PBE0-D3(BJ) run on gas-phase reaction Sc(acnac)3 → Sc(acnac)2 + acnac, acnac: 4-methylamino-3-penten-2-onato (remark: not checked against measurements; the functionals disagree widely) finished: enthalpy of bond dissociation at 298 K = 413.9 kJ/mol, molar reaction entropy Δ_rS_m at 298 K and 1 bar = 230 J/(mol K)